Calculated properties

orthorhombic Bi2O3 in Pnma | DFT-r2SCAN | magnetization M 0.00 Bohr magnetons per atom
hexagonal BeScCF in P63mc | DFT-r2SCAN | magnetization M 0.00 Bohr magnetons per atom
rhombohedral Nb3TiO6 in R-3 | r²SCAN+U | magnetization M 0.00 Bohr magnetons per atom
CaBi2SnO8 in P-1 | DFT-r2SCAN | magnetization M 0.00 Bohr magnetons per atom
triclinic AuNiTe in P1 | r²SCAN+rVV10 | magnetization M 0.00 Bohr magnetons per atom
NiMnO3 in P-1 | DFT-r2SCAN | magnetization M 0.20 Bohr magnetons per atom; vs experimental value: NiMnO3 (R-3): saturation moment per atom 0.088 μB (298 K, room temperature, not ground state)
trigonal GaCuSrN2 in P3m1 | DFT-r2SCAN | magnetization M 0.00 Bohr magnetons per atom
tetragonal AlAgCrWVTa in P4mm | DFT-r2SCAN | magnetization M 0.04 Bohr magnetons per atom
monoclinic WSc2C2 in C2/c | DFT-r2SCAN | magnetization M 0.00 Bohr magnetons per atom
hexagonal Al3Mg7Ca2P9 in P63 | DFT-r2SCAN | magnetization M 0.00 Bohr magnetons per atom
orthorhombic SnGe2Sb in Imma | r²SCAN+rVV10 | magnetization M 0.00 Bohr magnetons per atom
CrN in P63/mmc | DFT-r2SCAN | magnetization M 0.00 Bohr magnetons per atom
monoclinic GeSeS3 in C2 | r²SCAN+rVV10 | magnetization M 0.00 Bohr magnetons per atom
monoclinic Nb2BaK3As4 in Cm | DFT-r2SCAN (remark: the magnetic order is undecided) | magnetization M 0.00 Bohr magnetons per atom
monoclinic CdAg2GeTe2Se2 in C2 | r²SCAN+rVV10 | magnetization M 0.00 Bohr magnetons per atom
monoclinic Mo2Au2CoTe5 in P21/m | r²SCAN+rVV10 (remark: the magnetic order is undecided) | magnetization M 0.08 Bohr magnetons per atom